Simulation summary

formula	space group	case	theory	remark	electron effective mass [mₑ]
C10H18	P21/c	-	r²SCAN+D3(BJ)	-	1.57
Ba1 O6 Sn1 Ti1 Zr1	P4mm, #99	-0.75% equibiaxial strain in (001)	GGA-PBEsol	doubtful	0.79